## Sn2SiGeO8 (Imm2, no. 44)
PBEsol results
volume: 10.4 Å³ per atom

## Pt2GeSi(0 1 0) (Pmc21, no. 26), 6.0 Å film
LDA results
specific surface energy: 2.04 J/m^2

## Y2Lu2S3O3 (C2, no. 5)
r²SCAN results
remark: doubtful
electron band mass: 1.48 m_e

## BSb(1 1 0) (F-43m, no. 216), 3.7 Å film
r2SCAN+D3(BJ) results
specific surface energy: 1.17 J/m^2

## MoCrAl intermetallic (I4mm, no. 107)
PBE results
remark: doubtful
minimum optical phonon frequency ω_min at the Γ point (imaginary modes negative): 179.0 cm^-1

## Sc4InN5 (C2/m), (100) surface, 13.8 Å film
PET-MAD-S 1.6 (machine-learned potential) results
specific surface energy: 3.51 J/m^2

## Cu2O (P42/nnm), under +0.8% of biaxial strain in the (001) plane
PBEsol results
a-axis lattice constant: 4.283 angstrom
c-axis length: 4.142 angstrom

## zirconium nitride (ZrN) (P-3m1, no. 164)
PBEsol results
a-axis lattice constant: 3.166 angstrom
c-axis length: 5.648 angstrom